RPBE//rev-vdW-DF2 predicts that Al(CH<sub>3</sub>)<sub>2</sub>F adsorbed on an aluminum-terminated γ-TiAl(110) slab (remark: the same calculation in rev-vdW-DF2 missed its lab check on binding energies) has a harmonic-oscillator adsorption free energy at 10 Pa, 200 °C of 0.72 eV, a harmonic-oscillator adsorption free energy at 10 Pa, 300 °C of 1.00 eV and a harmonic-oscillator adsorption free energy at 10 Pa, 400 °C of 1.28 eV.